DFT results

When Hf3ZrO8 (space group #115) (-2.25% biaxial strain in the (100) plane) is calculated with HSE06, the computed smallest direct gap is 5.956 eV.